Simulation summary

crystal; symmetry; method; energy above the hull (EAH) [meV atom⁻¹]; cohesion energy [eV per atom]; calculated density [g/cm^3]; formation energy per atom including spin-orbit coupling [eV per atom]
Cd2NpO8Pa; No. 65; r2SCAN meta-GGA; 56; 5.51; 7.89; -2.575